Computed values

r2SCAN+rVV10 run on wurtzite-type AlN with zinc substituted on 25% and zirconium on 25% of the cation sites, stress-free, one quasi-random Al24Zn12Zr12N48 cell finished: effective CN of N = 3.8, average bond distance of N to its bonded neighbors = 1.966 Å
r2SCAN+rVV10 run on Mg-Ti codoped zincblende GaN with 8.33% and 8.33% of the cations replaced, respectively, stress-free, one quasi-random Ga40Mg4Ti4N48 cell finished: effective CN of N = 4.0, average bond distance of N to its bonded neighbors = 1.951 Å
r2SCAN+rVV10 run on magnesium and titanium co-doped GaN, rocksalt phase, at 12.5% and 12.5% of the cation sites, respectively, stress-free, one quasi-random Ga36Mg6Ti6N48 cell finished: effective CN of N = 5.9, average bond distance of N to its bonded neighbors = 2.109 Å
r2SCAN+rVV10 run on zinc blende Al0.67Sc0.33N doped with Hf on 12.5% of cation sites, charge-compensated by cation vacancies on 4.17% of cation sites, stress-free, one quasi-random Al24Sc16Hf6N48 cell finished: effective CN of N = 3.7, average bond distance of N to its bonded neighbors = 1.975 Å
r2SCAN+rVV10 run on wurtzite-type GaN with magnesium substituted on 4.17% and titanium on 4.17% of the cation sites, stress-free, one quasi-random Ga44Mg2Ti2N48 cell finished: effective CN of N = 4.0, average bond distance of N to its bonded neighbors = 1.947 Å
r2SCAN+rVV10 run on lithium and titanium co-doped AlN, rocksalt phase, at 4.17% and 8.33% of the cation sites, respectively, stress-free, one quasi-random Al42Ti4Li2N48 cell finished: effective CN of N = 5.9, average bond distance of N to its bonded neighbors = 2.026 Å
r2SCAN+rVV10 run on sphalerite-type Al0.83Sc0.17N with In occupying 4.17% of the cation sublattice, stress-free, one quasi-random Al38Sc8In2N48 cell finished: effective CN of N = 3.9, average bond distance of N to its bonded neighbors = 1.926 Å
r2SCAN+rVV10 run on wurtzite-type GaN with calcium substituted on 4.17% and tantalum on 2.08% of the cation sites, stress-free, one quasi-random Ga45Ca2TaN48 cell finished: effective CN of N = 3.9, average bond distance of N to its bonded neighbors = 1.951 Å
r2SCAN+rVV10 run on B-doped wurtzite Al0.67Sc0.33N with B on 8.33% of cation sites, (0001) film at -1% biaxial strain, one quasi-random Al28Sc16B4N48 cell finished: effective CN of N = 3.1, average bond distance of N to its bonded neighbors = 1.836 Å
r2SCAN+rVV10 run on AlN with dual cation substitution by Ca (8.33%) and Ge (8.33%) in the layered-hexagonal (h-BN-type) phase, layers held planar, stress-free, one quasi-random Al40Ca4Ge4N48 cell finished: effective CN of N = 4.4, average bond distance of N to its bonded neighbors = 1.964 Å
r2SCAN+rVV10 run on wurtzite AlN with Mg on 25% of the cation sites and Ta on 12.5% of the cation sites, (0001) film at +2% biaxial strain, one quasi-random Al30Mg12Ta6N48 cell finished: effective CN of N = 3.8, average bond distance of N to its bonded neighbors = 1.947 Å
r2SCAN+rVV10 run on Ga-doped wurtzite Al0.67Sc0.33N with Ga on 8.33% of cation sites, (0001) film at -2% biaxial strain, one quasi-random Al28Sc16Ga4N48 cell finished: effective CN of N = 3.8, average bond distance of N to its bonded neighbors = 1.936 Å
r2SCAN+rVV10 run on wurtzite Al0.75Sc0.25N with substitutional Ca on 12.5% of cations, charge-compensated by N vacancies on 4.17% of the N sublattice, stress-free, one quasi-random Al30Sc12Ca6N46 cell finished: effective CN of N = 3.5, average bond distance of N to its bonded neighbors = 1.946 Å
r2SCAN+rVV10 run on wurtzite GaN with Mg on 8.33% of the cation sites and Ti on 8.33% of the cation sites, (0001) film at 0% biaxial strain, one quasi-random Ga40Mg4Ti4N48 cell finished: effective CN of N = 3.9, average bond distance of N to its bonded neighbors = 1.950 Å
r2SCAN+rVV10 run on Lu-doped wurtzite Al0.67Sc0.33N with Lu on 4.17% of cation sites, stress-free, one quasi-random Al30Sc16Lu2N48 cell finished: effective CN of N = 3.8, average bond distance of N to its bonded neighbors = 1.956 Å
r2SCAN+rVV10 run on layered hexagonal (held flat) Al0.67Sc0.33N with Y on 12.5% of the cation sites, stress-free, one quasi-random Al26Sc16Y6N48 cell finished: effective CN of N = 4.3, average bond distance of N to its bonded neighbors = 2.051 Å